At the PET-OMat-S (machine-learned potential) level, half-Heusler NiMnSb (No. 216) (+0.75% biaxial strain in the (001) plane) shows an E_strain of 0.921 meV per atom and a ⟨σ_∥⟩ (tension positive) of 1.162 GPa.

According to PET-OMat-S (machine-learned potential), Ti2W5 (No. 69) (-2.25% biaxial strain in the (001) plane) has an E_strain of 19.69 meV per atom and a ⟨σ_∥⟩ (tension positive) of -9.106 GPa.

According to r2SCAN+D3(BJ), neon (Ne) (No. 229) (+2% biaxial strain in the (001) plane) has an E_strain of -0.100 meV per atom and a ⟨σ_∥⟩ (tension positive) of -0.036 GPa.

According to PBEsol, Na2LiCa6N3Se3 (C2/m) (+3% biaxial strain in the (100) plane) has an E_strain of 13.56 meV per atom and a ⟨σ_∥⟩ (tension positive) of 3.583 GPa.